optB86b-vdW predicts that orthorhombic ordered Y2Se0.5S0.5Te2 (#44) has an alloy formation enthalpy from the P-6m2 parent compounds Y2SeTe2 and Y2STe2 of -1.763 meV/atom.